Computed values

hydroxylated monoclinic HfO2(-111), with 2.3 terminal OH and 2.3 bridging OH per nm², O atom (in C8H19HfO3; bonded to H and Hf, and to Hf of the surface) of the adsorbed product of the step O-Hf(OtBu)3* + H2O → O-Hf(OH)(OtBu)2* + tBuOH (earlier: Hf(OtBu)4 binds at O-H and loses OtBu as tBuOH), coverage 0.76 per nm² by HSE06 ΔSCF on r²SCAN+rVV10 geometries (remark: not checked against measurements; the product may have lower forms) -> O 1s binding energy shift relative to O bonded to 2 H in gas-phase H2O -2.51 eV
nitrided SiO2 on the (11-20) face of 4H-SiC, O atom (bonded to 2 Si at 1.64 Å with an angle of 123°; 5.3 Å from the defect's centre; 3.8 Å into the amorphous SiO2 from the interface) at interstitial H (charge +1; at the interface) in a stack by HSE06 ΔSCF (remark: atoms' shifts narrowly missed their lab check; one small model of the interface) -> O 1s core-level shift with respect to the mean binding energy in the interior of a-SiO2 without the defect 0.48 eV
amorphous Ga2O3, O atom (neighbours Ga at 1.83 Å (which has 4 O), Ga at 1.92 Å (4 O), Ga at 1.98 Å (5 O); 1.82 Å from the defect) at an O vacancy (charge +2; the missing O was bonded to 3 Ga; nearest metals Ga at 2.0 Å, Ga at 2.2 Å, Ga at 2.6 Å, Ga at 3.1 Å and Ga at 3.4 Å) by r²SCAN ΔSCF (remark: not checked against measurements; a learned potential made the glass; without the cell's charged background, about 0.2 eV higher per unit of positive charge) -> O 1s core-level binding energy shift relative to the O average in the defect-free film 0.65 eV
amorphous phase of In-Ga-Zn-O with 10:1:1 cation stoichiometry, O atom (neighbours Ga at 1.92 Å (which has 4 O), In at 2.10 Å (6 O), In at 2.13 Å (5 O); 2.61 Å from the defect) at interstitial H (charge -1; as H on metal; nearest metals Ga at 1.6 Å, In at 2.9 Å, In at 3.1 Å, Zn at 3.2 Å and In at 3.3 Å) by LAK ΔSCF on r²SCAN geometries (remark: not checked against measurements; a learned potential made the glass; the structure isn't a minimum in HSE06; usually not the lowest form at this charge; without the cell's charged background, about 0.2 eV higher per unit of positive charge) -> O 1s core-level binding energy shift relative to the O average in the defect-free film -0.07 eV